First-principles data

- Na2NiP (No. 63): r2SCAN meta-GGA ΔHf -0.38 eV atom⁻¹
- CsK2As (Fm-3m): r2SCAN+rVV10 ΔHf -0.48 eV atom⁻¹
- AuGaO3 (No. 51): r2SCAN+rVV10 ΔHf -1.04 eV atom⁻¹
- Li5NpO6 (C2/m): r2SCAN meta-GGA ΔHf -2.46 eV atom⁻¹
- Na5In2S2 (Cmcm): r2SCAN+rVV10 ΔHf -0.88 eV atom⁻¹
- RhCuBe2 (No. 123): r2SCAN meta-GGA ΔHf -0.46 eV atom⁻¹
- NaHg (Cmmm): DFT (PBEsol) ΔHf -0.24 eV atom⁻¹ [experimental value: NaHg (Cmcm): formation enthalpy -42.6 kJ/mol (298 K)]
- Ba2CaGa (No. 65): r2SCAN meta-GGA ΔHf -0.22 eV atom⁻¹
- BaB2C5 (Pm): r2SCAN meta-GGA ΔHf -0.26 eV atom⁻¹
- CePtN (No. 129): r2SCAN meta-GGA ΔHf -1.14 eV atom⁻¹
- CaPdN (No. 123): r2SCAN+rVV10 ΔHf -0.36 eV atom⁻¹
- CuSe (F-43m): r2SCAN meta-GGA ΔHf -0.19 eV atom⁻¹ [experimental value: CuSe (α, P63/mmc): formation enthalpy -39.5 kJ/mol (298.15 K, direct synthesis calorimetry)]
- khatyrkite (copper dialuminide): r2SCAN+rVV10 ΔHf -0.15 eV atom⁻¹ [experimental value: formation enthalpy -9.75 kcal/mol (298 K)]
- Ti(SeO3)2 (No. 143): r2SCAN+rVV10 ΔHf -1.64 eV atom⁻¹
- MoBr2F (No. 12): rev-vdW-DF2 ΔHf -1.15 eV atom⁻¹
- Sr2RhPtH6 (No. 225): DFT (PBEsol) ΔHf -0.62 eV atom⁻¹
- Pt2Be (No. 62): r2SCAN meta-GGA ΔHf -0.52 eV atom⁻¹
- Cs2LaAcO4 (No. 164): HSE06 hybrid DFT ΔHf -2.56 eV atom⁻¹
- La4RuPb2 (No. 122): r2SCAN meta-GGA ΔHf -0.56 eV atom⁻¹
- Na2Zn2AsP (No. 187): r2SCAN meta-GGA ΔHf -0.54 eV atom⁻¹
- SbS2 (C2/m): r2SCAN+rVV10 ΔHf -0.24 eV atom⁻¹
- La2O(CN2)2 (C2/c): r2SCAN meta-GGA ΔHf -1.47 eV atom⁻¹
- Ag2Ti2P2S11 (No. 62): r2SCAN+rVV10 ΔHf -0.70 eV atom⁻¹
- WNiP2 (No. 194): r2SCAN meta-GGA ΔHf -0.51 eV atom⁻¹